Simulation summary

When a Cd substitutional (Cd_C) in cubic diamond (C) (charge -1, spin 1/2, about C3v symmetry, nucleus: C with 4 C at 1.52 to 1.54 Å, 3.67 Å from the atom with the most spin, mean of 3 alike) is calculated with r2SCAN on HSE06 geometries, the net spin on the atom (in its Voronoi cell) is 0.009 electrons.
When the Hf-N pair (Hf_La–N_O) in A-La2O3 (charge +1, spin 1/2, on the O site with 6 La at a mean 2.73 Å, about C1 symmetry, nucleus: Hf with 5 O at 2.04 to 2.19 Å and 1 N at 2.32 Å, part of the defect, 2.32 Å from the atom with the most spin) is calculated with r2SCAN on HSE06 geometries (remark: this charge is never the stable one), the net spin on the atom (in its Voronoi cell) is -0.013 electrons.
When the Zr-vacancy pair (Zr_Al–V_Al) in 2H-AlN (charge 0, spin 1, about Cs symmetry, nucleus: Zr with 5 N at 1.95 to 2.57 Å, part of the defect, 4.27 Å from the atom with the most spin) is calculated with PBEsol on HSE06 geometries, the net spin on the atom (in its Voronoi cell) is 0.011 electrons.
We ran DD-PBE0 on HSE06 geometries on Au on Si's site next to In on Si's site in diamond cubic Si (Fd-3m) (charge 0, spin 1, about C3v symmetry, nucleus: Si with 3 Si at 2.33 to 2.35 Å and 1 In at 2.54 Å, 4.26 Å from the atom with the most spin, mean of 3 alike) (remark: the ground state is unsure) and found that its net spin on the atom (in its Voronoi cell) is 0.043 electrons.
We ran DD-PBE0 on HSE06 geometries on Al on Hf's site next to Ti on Hf's site in HfZrO4 (Pc) (polar orthorhombic phase, Hf and Zr in alternate (001) planes, charge 0, spin 1/2, about C1 symmetry, nucleus: Hf with 7 O at 2.05 to 2.30 Å, 3.61 Å from the atom with the most spin) (remark: a lower, rearranged state exists) and found that its net spin on the atom (in its Voronoi cell) is 0.000 electrons.
When the B-Mg pair (B_Si–Mg_Si) in β-Si3N4 (P6_3/m, no. 176) (charge 0, spin 1/2, about C1 symmetry, nucleus: Si with 4 N at 1.70 to 1.92 Å, 2.72 Å from the atom with the most spin) is calculated with r2SCAN on HSE06 geometries, the net spin on the atom (in its Voronoi cell) is 0.020 electrons.
We ran HSE06 hybrid DFT on Nb substituting for Si (Nb_Si) in 4H-SiC (4H polytype, charge -1, spin 1, on the quasi-cubic site of Si, about C3v symmetry, nucleus: Si with 4 C at 1.83 to 1.90 Å, 3.13 Å from the atom with the most spin, mean of 6 alike) and found that its net spin on the atom (in its Voronoi cell) is 0.019 electrons, its net s spin on the atom (in its PAW sphere) is 0.004 electrons and its net p spin on the atom (in its PAW sphere) is 0.007 electrons.
We ran DD-PBE0 on HSE06 geometries on antisite Ga on the P sublattice (Ga_P) in cubic GaP (charge -1, spin 1/2, about Cs symmetry, nucleus: Ga with 3 P at 2.35 to 2.37 Å and 1 Ga at 2.52 Å, 2.52 Å from the atom with the most spin) and found that its net spin on the atom (in its Voronoi cell) is 0.235 electrons.
When F on O's site next to Nb on Hf's site in monoclinic HfO2 (P21/c) (charge -1, spin 1/2, on the O site with 3 Hf at a mean 2.08 Å, about C1 symmetry, nucleus: Hf with 6 O at 2.04 to 2.20 Å and 1 F at 2.22 Å, 3.58 Å from the atom with the most spin) is calculated with r2SCAN on HSE06 geometries (remark: this charge is never the stable one), the net spin on the atom (in its Voronoi cell) is 0.001 electrons.
We ran PBEsol on HSE06 geometries on the Sn-vacancy pair (Sn_In–V_P) in cubic InP (F-43m, no. 216) (charge +1, spin 1/2, about Cs symmetry, nucleus: P with 3 In at 2.56 to 2.57 Å and 1 Sn at 2.61 Å, 4.91 Å from the atom with the most spin, mean of 2 alike) (remark: this charge is never the stable one) and found that its net spin on the atom (in its Voronoi cell) is 0.049 electrons.
We ran PBEsol on HSE06 geometries on La on Al's site next to La on Al's site in α-Al2O3 (R-3c) (charge -1, spin 1/2, about C1 symmetry, nucleus: La with 10 O at 2.18 to 3.04 Å, part of the defect and with the most spin) and found that its net spin on the atom (in its Voronoi cell) is 0.235 electrons.
We ran DD-PBE0 on HSE06 geometries on the In-Nb pair (In_Sn–Nb_Sn) in rutile SnO2 (P4_2/mnm, no. 136) (charge +1, spin 1/2, about Cs symmetry, nucleus: Sn with 6 O at 2.06 to 2.08 Å, 3.7 Å from the atom with the most spin) and found that its net spin on the atom (in its Voronoi cell) is 0.000 electrons.